[r²SCAN] WPt5 [Cmmm], (100) surface, 3.9 Å film: work function = 5.44 eV
[GGA-PBEsol] hafnium zirconium vanadium nitride Hf₅ZrVN₇ [R3m], C substituting for N (C_{N}) (site 5 of 7), doped with 4.76% carbon (remark: doubtful): a = 3.167 Å, c lattice constant = 53.72 Å, average bond length at the dopant site (6 nearest neighbors) = 2.249 Å, relative change in mean atomic volume = 0.534 %
[rVV10] SnPb₅S₅Te [P3m1], Bi substituting for Sn (BiSn), substituted fraction x = 1/4: density of states N(E) averaged over approximately E_F ± 0.4 eV = 0.183 states/eV per atom
[r²SCAN] CoO₈Cl₂ [R3̄], free-standing 2D crystal, 1L nanosheet: ionisation energy = 7.78 eV
[GGA-PBEsol] CuInSn [P42/mmc], (101) surface, 14.6 Å film (remark: doubtful): density of states N(E) averaged over approximately E_F ± 0.2 eV = 0.374 states/eV per atom
[r²SCAN] LiFeO3 [P1], Co substituting for Fe (site 2 of 2), 1 in 6 (remark: not the ground state): a = 4.770 Å, lattice parameter b = 4.789 Å, c lattice constant = 5.098 Å, average bond length at the dopant site (6 nearest neighbors) = 1.833 Å, relative change in mean atomic volume = -0.095 %
[r²SCAN] calcium phosphide CaP₄ [P2₁/c], (010) face, 5.2 Å thick film: CBM depth below vacuum = 4.60 eV
[DFT-LDA] W-Ag compound W₆Ag, (110)-oriented slab, thickness ≈ 8 Å, indexed as {521} in the underlying cubic cell, Ta substituted for the outermost W: density of states N(E) averaged over approximately E_F ± 0.2 eV = 0.882 states/eV per atom
[r2SCAN+rVV10] yttrium nickel nitride Y₂NiN₂ [I4/mmm]: density of states N(E) averaged over approximately E_F ± 0.2 eV = 0.180 states/eV per atom
[GGA-PBEsol] Ba-Ca-Mg compound Ba₄Ca₃Mg [P4/mmm], neutral Ca vacancy (VCa) (12-fold site), 32 atoms per supercell, pure elements as reference: energy of formation = 0.82 eV
[rMS-RPBEl] SrIrBN [P4/nmm], (100) surface, 5.6 Å film: work function = 3.35 eV
[HSE] BaMg2S3 [Immm], Se substituting for S (6-fold site), 1 in 27: calculated largest E_g near the Fermi energy = 2.893 eV, calculated ε(lowest unoccupied) − ε(highest occupied) = 2.893 eV
[BEEF-vdW] Ag-Ga-Sn compound Ag₄GaSn [C2/m], neutral Ag vacancy (VAg) (next to 7 Ag, 1 Ga and 4 Sn), 24-atom simulation cell: density of states N(E) averaged over approximately E_F ± 0.4 eV = 0.293 states/eV per atom
[PET-OMat-S (machine-learned potential)] Ti-Al compound TiAl₂ [Pmmn], (001) face, 8.4 Å thick film: E_surf = 1.46 J m⁻²
[r2SCAN+rVV10] LaRh2Si2N [I4/mmm], F substituting for N, 1 in 5 (remark: doubtful: it includes the strain energy of another functional's geometry): substitution energy = -0.94 eV
[GGA-PBEsol] Co-Ag compound CoAg [P3m1], (112̄0) face, 4.0 Å thick film: net spin moment = 0.94 Bohr magnetons per atom